First-principles data

- amorphous SiO2 surface with OSiMe3 and OH densities of 2.1 and 2.1 nm⁻², respectively, O atom (in C4H13HfO4; bonded to H, C and Hf) of reacted Hf(OMe)4 (turned into C4H13HfO4 (with H from the slab, on O)), areal coverage of 0.69 per square nanometer: PBEsol ΔSCF on r2SCAN+rVV10 geometries (remark: its lab check passed, but had no case like this; one small patch, and a learned potential made the glass; the surface is metastable, as it has a lower form; other products may be lower) core-level O 1s binding energy (from the vacuum level of the adsorbate-free surface, calibrated to one measured line) 538.41 eV, core-level O 1s binding-energy shift (relative to the substrate's own line) 0.86 eV
- clean (0001)-oriented α-Al2O3 surface, surface O atom (bonded to 3 Al, and to S of the adsorbate; 0.1 Å below the adsorbate-free surface's top heavy atom) beside reacted SF4 (split into F3S (on O) and F (on Al)), areal coverage of 0.73 per square nanometer: r2SCAN ΔSCF on r2SCAN+rVV10 geometries (remark: its lab check passed, but had no case like this; other products may be lower) core-level O 1s binding energy (from the vacuum level of the adsorbate-free surface, calibrated to one measured line) 535.83 eV, core-level O 1s binding-energy shift (relative to the substrate's own line) 0.49 eV, initial-state part of the O 1s shift (relative to the substrate's own line) 0.66 eV, final-state (screening) part of the O 1s shift (relative to the substrate's own line) -0.17 eV